First-principles data

LaTi(BO₃)₂ in P1̄, #2 by r²SCAN+U -> bulk modulus 148 GPa
ordered CuBTe₀.₂₅Se₁.₇₅ in P1, #1 by r2SCAN meta-GGA -> bulk modulus 92 GPa
As2Se2S in P21 by r²SCAN+rVV10 -> bulk modulus 18 GPa
As2TeS2 in P21 by r²SCAN+rVV10 -> bulk modulus 19 GPa
RuAlB in Cmcm, #63 by r2SCAN meta-GGA -> bulk modulus 224 GPa
FeAl₄N₅ in I4̄, #82 by r2SCAN meta-GGA -> bulk modulus 203 GPa
La₃Ti₂Ge₄N₁₁ in Pc, #7 by r2SCAN meta-GGA -> bulk modulus 97 GPa
Na2TiF6 in R3 by r2SCAN meta-GGA -> bulk modulus 31 GPa
Fe₂TaW₃O₁₂ in P1̄, #2 by r2SCAN meta-GGA -> bulk modulus 195 GPa
Er₂O₂Se in P3̄m1, #164 by r2SCAN meta-GGA -> bulk modulus 127 GPa
Mg₁₇Ga₁₂ in I4̄3m, #217 by r2SCAN meta-GGA -> bulk modulus 51 GPa
ordered KIn₀.₅Ga₀.₅Sn₂ in Cc, #9 by r2SCAN meta-GGA -> bulk modulus 36 GPa
Rb₃HgO(PO₄) in Cm, #8 by r2SCAN meta-GGA -> bulk modulus 13 GPa
Ca3SiO4I2 in P-1 by r²SCAN+rVV10 -> bulk modulus 37 GPa
Mn₅Ga₂Al in I4/mmm, #139 by r2SCAN meta-GGA -> bulk modulus 72 GPa
Mg3CrV2F12 in P-1 by r2SCAN meta-GGA -> bulk modulus 98 GPa
Hf₄C₃N in R3̄m, #166 by r2SCAN meta-GGA -> bulk modulus 252 GPa
ZnAlAsSe in Pmm2 by r²SCAN+rVV10 -> bulk modulus 70 GPa
Re₈CuAl₅ in P4/mmm, #123 by r2SCAN meta-GGA -> bulk modulus 251 GPa
KPtSi₂P in I4mm, #107 by DFT (PBEsol) -> bulk modulus 90 GPa
LaAu2Si2 in I4/mmm by r2SCAN meta-GGA -> bulk modulus 117 GPa
Ti₆HgB₈C in R3m, #160 by r2SCAN meta-GGA -> bulk modulus 215 GPa
PbFCl-type NdOCl by r²SCAN+rVV10 -> bulk modulus 89 GPa
AgScS₂ in Fd3̄m, #227 by r²SCAN+rVV10 -> bulk modulus 85 GPa